DFT results

crystal, symmetry, method, remark, result
KSnP, P3m1, HSEsol, -, volume 29 Å3/atom
delafossite copper(I) gallium oxide, -, AFQMC on cohesion (with the RPA's size correction), -, AFQMC cohesive energy 4.61 eV atom⁻¹; proportion of the cohesion energy arising from correlation effects 45 %
Cs4NiO5, P-1, r2SCAN+U, -, formation enthalpy -1.2 eV atom⁻¹
MAX-phase Ti2GeC, -, the RPA on formation and cohesion (on PBEsol's orbitals), from hcp Ti, RPA formation energy -0.85 eV atom⁻¹
ScTi3N5, Cm, DFT-r2SCAN, -, formation enthalpy -1.7 eV atom⁻¹
CrCoPt2, P4/mmm, DFT-r2SCAN, -, computed VBM–CBM gap 0.0 eV
BC, C2/m, DFT-HSE06, -, "computed smallest direct band-gap energy E_g,dir 4.71 eV; theoretical density 2.47 g/cc"
CoSbO4, I41md, r2SCAN+U, -, theoretical density 6.27 g/cc
Li4Cu2S3, P-1, DFT-r2SCAN, -, volume 16 Å3/atom
Bi2Sb2Te3Se3, R3m, r2SCAN+rVV10, -, volume 31 Å3/atom
K2NiAs2, Immm, DFT-PBE, -, net spin moment 0.0 μB/atom
Pb2MnTeO6, R3, r2SCAN+U, -, computed VBM–CBM gap 2.1 eV